Calculated properties

PBEsol run on Ti vacancy on FeB-structured TiSi(100) with Si termination, ideal cut, lowest-energy termination (remark: the same calculation in r2SCAN missed its lab check on pure metals' adatoms; its lowest form is Si vacancy plus Ti vacancy plus Si adatom; a lower path may exist; a lower form of the defect may exist; uses lower magnetic states in which it wasn't relaxed; this ideal face wouldn't be stable in equilibrium) finished: migration barrier counted from the lowest metastable state on its path (across [010]) = 3.62 eV, saddle-point energy relative to the unreconstructed defect (across [010]) = 3.21 eV
PBEsol run on Zr_ad on Al/Zr-terminated L1_2-Zr3Al(110), ideal cut, lowest-energy termination (remark: the same calculation in r2SCAN missed its lab check on pure metals' adatoms; its lowest form is Zr on Al's site plus Al adatom; this ideal face wouldn't be stable in equilibrium) finished: migration barrier counted from the lowest metastable state on its path (across [001]) = 0.44 eV
r2SCAN run on Al5Mo (R-3c), interstitial Mo (remark: this method missed its lab check on diffusion in compounds; its lowest form is Mo on Al's site plus Al interstitial; a lower path may exist) finished: migration barrier counted from the lowest metastable state on its path (along c) = 1.05 eV, saddle-point energy relative to the unreconstructed defect (along c) = 0.54 eV
r2SCAN run on NiSi (Pnma), Ni on Si's site paired with one Si vacancy (remark: this method missed its lab check on diffusion in compounds; its lowest form is Ni vacancy plus 2 × Ni on Si's site; a lower path may exist; uses lower magnetic states in which it wasn't relaxed) finished: migration barrier counted from the lowest metastable state on its path (along c) = 1.43 eV, saddle-point energy relative to the unreconstructed defect (along c) = 1.50 eV
RPBE run on the Nb adatom on Si-terminated C40 NbSi2(10-11), ideal cut (remark: the same calculation in r2SCAN missed its lab check on pure metals' adatoms; its lowest form is Nb on Si's site plus Si adatom; a lower path may exist; may depend on the cell's size; may not be converged with the cell's size; uses lower magnetic states in which it wasn't relaxed; another, rearranged cut of this plane is lower; this ideal face wouldn't be stable in equilibrium) finished: migration barrier counted from the lowest metastable state on its path (across [010]) = 1.82 eV, saddle-point energy relative to the unreconstructed defect (across [010]) = 1.54 eV
PBEsol run on calcium monosilicide (Cmcm), Si_i center (remark: the same calculation in r2SCAN missed its lab check on diffusion in compounds; a lower path may exist) finished: migration barrier counted from the lowest metastable state on its path (along c) = 0.01 eV
r2SCAN run on Cu3Al (Pmmn), Cu on Al's site paired with one Al vacancy, with the a axis shorter than b (remark: this method missed its lab check on diffusion in compounds; its lowest form is Cu vacancy plus 2 × Cu on Al's site) finished: migration barrier counted from the lowest metastable state on its path (along b) = 0.85 eV, saddle-point energy relative to the unreconstructed defect (along b) = 0.80 eV
PBEsol run on the Zr adatom on Si/Zr-terminated C49 ZrSi2(001), ideal cut (remark: the same calculation in r2SCAN missed its lab check on pure metals' adatoms; its lowest form is Zr on Si's site plus Si adatom; a lower path may exist; uses lower magnetic states in which it wasn't relaxed; this ideal face wouldn't be stable in equilibrium) finished: migration barrier counted from the lowest metastable state on its path (across [100]) = 3.24 eV, saddle-point energy relative to the unreconstructed defect (across [100]) = 3.27 eV